Computed values

LAK with a full core hole on r2SCAN geometries predicts that an O atom (neighbours Ga at 1.92 Å (which has 5 O), Zn at 1.97 Å (3 O), In at 2.30 Å (5 O), In at 2.37 Å (6 O); 3.67 Å from the defect) at an O vacancy (charge +2; the missing O was bonded to 1 In, 1 Ga and 1 Zn; nearest metals Zn at 2.3 Å, Zn at 2.8 Å, Ga at 3.0 Å, Ga at 3.0 Å and In at 3.2 Å) in amorphous InGaZnO4 (cooled at 3 K/ps) (remark: such values missed their lab check; a learned potential made the glass) has an O K-edge onset energy relative to that of the same atom in the defect-free cell of 0.14 eV and an E_centroid(with defect) − E_centroid(without defect) for the same atom's O K-edge absorption of -0.13 eV. r2SCAN with half a core hole predicts that an O atom (neighbours Ga at 1.86 Å (which has 4 O), Ga at 1.92 Å (5 O), In at 2.12 Å (5 O); 3.59 Å from the defect) at an O vacancy (charge 0; the missing O was bonded to 1 In and 2 Ga; nearest metals Ga at 1.5 Å, In at 1.8 Å, Ga at 2.3 Å, Ga at 3.2 Å and Ga at 3.4 Å) in a-InGaO (In:Ga = 1:5) (remark: such values missed their lab check; a learned potential made the glass) has an O K-edge onset energy relative to that of the same atom in the defect-free cell of -0.31 eV and an E_centroid(with defect) − E_centroid(without defect) for the same atom's O K-edge absorption of 0.30 eV.